DFT results

We ran DD-RSH-CAM on a Sc_Zn center in zinc-blende ZnS (space group #216) and found that its minimum Sc–S interatomic distance in charge state +1 is 2.41 Å, its Sc off-site displacement, q = +1 is 0.06 Å, its minimum Sc–S interatomic distance in charge state 0 is 2.47 Å and its Sc off-site displacement, q = 0 is 0.03 Å.